Calculated properties

Crystal & Symmetry & Functional & Calculated band gap [eV] \\
\hline
Cu$_4$Mo$_5$O$_{17}$ & P-1, #2 & r2SCAN meta-GGA & 0.88 \\
SrPt$_4$P$_6$ & C2/c, #15 & HSE06 hybrid DFT & 0.79 \\